Computed values

strontium indium sulfide (SrIn2S4) [#70] / r2SCAN+rVV10 / D_calc 4.11 g/cm3 / E_coh per atom 4.09 eV atom⁻¹
MgCu3 [#166] / r²SCAN / D_calc 6.48 g/cm3 / E_coh per atom 3.41 eV atom⁻¹ / density of states at the Fermi level 0.321 per eV per atom